| Formula | Symmetry | Functional | Remark | Heat of formation [eV per atom] |
|---|---|---|---|---|
| ZrHf<sub>3</sub>N<sub>4</sub> | Pmm2 | WC | doubtful: it includes the strain energy of another functional's geometry | -1.86 |
| Cu2CdSiTe3S | Cm | r2SCAN | - | -0.31 |
| IrPtCu6 | P4/mmm | r2SCAN+SOC | - | -0.01 |
| RuW<sub>3</sub>NbC<sub>5</sub> | P3m1 | PET-OMat-S (machine-learned potential) | - | -0.03 |
| Mg<sub>2</sub>LiNTe | P4/mmm | r2SCAN | - | -0.93 |
| InCdRh<sub>2</sub> | P4/mmm | PET-OMat-S (machine-learned potential) | - | -0.29 |
| BiSbIn<sub>2</sub>O<sub>6</sub> | Pmn2<sub>1</sub> | MACE-MPA-0 (machine-learned potential) | - | -1.52 |
| TaWRu6 | P4/mmm | PET-OMAD-S (machine-learned potential) | - | -0.12 |
| MgSr<sub>2</sub>P<sub>2</sub> | Cmc2<sub>1</sub> | LDA | doubtful: it includes the strain energy of another functional's geometry | -1.09 |
| Cu<sub>2</sub>ScMg | P6<sub>3</sub>/mmc | optB88-vdW | doubtful: it includes the strain energy of another functional's geometry | -0.22 |
| InKO<sub>2</sub> | R3m | WC | doubtful: it includes the strain energy of another functional's geometry | -1.61 |
| AgNa<sub>3</sub>Cl<sub>3</sub>Br | Pm-3m | LDA | doubtful: it includes the strain energy of another functional's geometry | -1.53 |
| Ag2HgGeS2Se2 | C2 | PBEsol+D3(BJ) | doubtful: it includes the strain energy of another functional's geometry | -0.18 |
| InPd<sub>3</sub>C | Pm-3m | WC | - | -0.01 |
| AlZrSb<sub>2</sub> | Amm2 | MS-PBEl | doubtful: it includes the strain energy of another functional's geometry | -0.47 |
| GaInAl2O6 | P-3m1 | r2SCAN | - | -2.58 |